1. Si (Fd-3m, No. 227), interstitial lithium atom at a pure-edge Lomer dislocation, Burgers vector 1/2⟨110⟩, line along ⟨110⟩, glide plane (001), core structure: 5/7 ring, one defect per 15.4 Å of line: r2SCAN (remark: the crystal between the cell's cores is strongly sheared) distance from Li to its nearest atom (in the bulk, charge +1) 2.44 Å, Löwdin charge of Li (in the bulk, charge +1) 0.75 e
2. GaP (F-43m, No. 216), Li interstitial at the P core of the perfect 60° dislocation, Burgers vector 1/2⟨110⟩, line along ⟨110⟩, glide plane (111), core structure: glide set, with a 5/7 ring and a single period, one defect per 15.4 Å of line: r2SCAN distance from Li to its nearest atom (in the bulk, charge +1) 2.39 Å, Löwdin charge of Li (in the bulk, charge +1) 0.77 e